Compound	Case	Theory	Remark	Ionization potential [eV]
As	sheet	vdW-DF-cx	-	4.54
ZrSSe	nanosheet, with the lattice vectors of SnSSe	LDA	-	6.09
B₂PN	nanosheet, uniaxially strained by +1.6% along a shortest lattice vector, transverse dimensions unchanged	PBE	-	5.17
tin disulfide (SnS₂)	nanosheet, in-plane strain: +3%, biaxial	PBE0@PBE	-	7.86
ordered Zr₀.₇₅Ti₀.₂₅S₂	nanosheet	HSE06	-	6.87
Sb₂SSeTe	nanosheet	PBE+D3(BJ)	doubtful	4.86
CrBr3	sheet, +1% biaxial strain in its plane	HSE06	-	7.62
Sb₃GaSe₄Te₂	nanosheet, in-plane strain: +6%, biaxial	RPBE+D3	doubtful	4.76
germanium selenide (GeSe)	nanosheet, in-plane strain: -1.5%, biaxial	AM05	-	4.25
CdCoBr4	sheet	PBE	-	6.23
CuCl	sheet	PBEsol	-	5.40
indium(III) telluride (In₂Te₃)	nanosheet, with the lattice vectors of Sb₂Te₃	PBEsol+D3	-	4.86
Bi₂ScSbTe₆	nanosheet	PBE	doubtful	5.49
gallium telluride (GaTe)	nanosheet, in-plane strain: +1%, biaxial	rSCAN	-	5.56
InGe₂SbS₅	nanosheet, in-plane strain: +3.6%, biaxial	LDA	doubtful	5.99
Ge₂CO₂	nanosheet, in-plane strain: -3%, biaxial	PBE+D3	-	7.87
Sb₄S₃SeTe₂	nanosheet	r2SCAN	doubtful	5.27
SrSnO₂	nanosheet	PBEsol	doubtful	4.40
lead(II) oxide (PbO)	nanosheet, +6% in-plane uniaxial strain perpendicular to the shortest lattice vector	r2SCAN	-	4.80
sodium tetrachlorobismuthate (NaBiCl₄)	nanosheet, in-plane strain: +4%, biaxial	PBEsol	-	7.46
AsSbSTe₂	nanosheet, in-plane strain: +3.2%, biaxial	HSE06+D3(BJ)	doubtful	6.18
Zr₂P₂ClBr	nanosheet, in-plane strain: +2%, biaxial	PBEsol	doubtful	4.42
GaSBr	sheet	HSE06	-	6.92
Bi2Se3	sheet	HSE06@PBE	-	6.25